r2SCAN+rVV10 predicts that the (201) surface of Ba2SnSb3 in Pnma has a work function of 3.7 eV. DFT (r2SCAN) gives the (20-21) facet of Au3BaPd2 in P6/mmm a work function of 3.8 eV. r2SCAN+rVV10 predicts that the (102) facet of FeGa4Rh5 in P4/mmm has a work function of 4.2 eV. DFT (r2SCAN) gives the (-111) surface of Ni8GeSi7 in P-1 (no spin) a work function of 4.7 eV. DFT (r2SCAN) gives the (102) facet of SrZn in Pnma a work function of 2.8 eV. DFT (r2SCAN) gives the (110) facet of GaPd2Y in Pnma a work function of 4.0 eV. DFT (r2SCAN) predicts that the (010) surface of Cu6Al5 in Cm has a work function of 4.7 eV. DFT (r2SCAN) gives the (11-2) facet of IrO5V in C2/c a work function of 7.2 eV. DFT (r2SCAN) gives the (10-14) surface of YPtAs in P63/mmc a work function of 3.9 eV. r2SCAN+rVV10 gives the (102) facet of Pd2Si2Y in I4/mmm a work function of 4.0 eV. DFT (r2SCAN) gives the (11-21) facet of B2Co3Zr in P6/mmm a work function of 4.6 eV. DFT (r2SCAN) predicts that the (10-10) facet of ordered Sc1.5Al0.5N in P63/mmc has a work function of 3.1 eV.